We ran r2SCAN+D3(BJ)-ATM on RbAlBr3Cl3 in P1, no. 1 (remark: doubtful: it includes the strain energy of another functional's geometry) and found that its alloy formation enthalpy from the P1 parent compounds RbAlBr6 and RbAlCl6 is 3.375 meV/atom.